1. bare Mo(110) versus amorphous HfO2 with 6.7 OH per nm², initial uptake of Mo(C6H6)2 with no inhibitor, precursor at 10 Pa: transition-state theory on optB88-vdW//r²SCAN+rVV10 (no better than guessing on published processes) (remark: r2SCAN+rVV10 missed its lab check on sticking probabilities; first steps on ideal surfaces, not a film's selectivity; one patch of a glass that a learned potential made; the limits are for a further step that takes 1 s or no time; this approach missed its lab check on selectivity; uptake on HfO2 is rough; uptake on Mo(110) may be too high) lower bound on log10 of the ratio of uptake rates, Mo(110) to HfO2, at 150 °C 0.0, upper limit of log10 of the uptake rate on Mo(110) over that on HfO2 at 150 °C 9.5